We ran HSE06 on WNbRuNi [No. 47] and found that its density of states within about 0.2 eV of the Fermi energy is 0.586 states/eV per atom and its mean Fermi velocity ⟨vF⟩ is 5.908 10⁵ m/s.
We ran LDA on NiCu2Al [No. 123] and found that its density of states within about 0.2 eV of the Fermi energy is 0.465 states/eV per atom and its mean Fermi velocity ⟨vF⟩ is 5.626 10⁵ m/s.
We ran LDA on TiV2Mo [No. 225] and found that its density of states within about 0.2 eV of the Fermi energy is 1.667 states/eV per atom, its mean Fermi velocity ⟨vF⟩ is 3.828 10⁵ m/s, its isotropic shear modulus μ (Hill approximation) is 37.52 GPa, its E_Hill is 106.0 GPa, its C11 is 303.3 GPa and its C12 is 154.4 GPa.
We ran vdW-DF-cx on Rh2CuV [Fm-3m] (on the lattice of Rh2CuPb) (remark: doubtful: the average over energy may be far from the value at the Fermi level itself, and can even change the other way) and found that its density of states within about 0.2 eV of the Fermi energy is 0.615 states/eV per atom.
We ran vdW-DF-cx on YPdSn [No. 189] and found that its density of states within about 0.2 eV of the Fermi energy is 0.378 states/eV per atom.
When La3Al2 [No. 71] (constrained to the La3In2 lattice) is calculated with SG4, the density of states within about 0.2 eV of the Fermi energy is 0.897 states/eV per atom.
When Cu7Ag [No. 225] is calculated with rev-vdW-DF2, the density of states within about 0.2 eV of the Fermi energy is 0.312 states/eV per atom.
When Ta2V4CN2 [No. 5] (constrained to the Ta2Nb4CN2 lattice) is calculated with PBEsol, the density of states within about 0.2 eV of the Fermi energy is 0.614 states/eV per atom.